Computed values

Calculations on AgYF2I2 in R3m with PBE+rVV10L yield a hole effective mass m<sub>h</sub>* harmonically averaged over directions of 0.661 m_e. Calculations on CuS<sub>3</sub>ScSr in #63 with GGA-PBE yield a hole effective mass m<sub>h</sub>* harmonically averaged over directions of 0.582 m_e.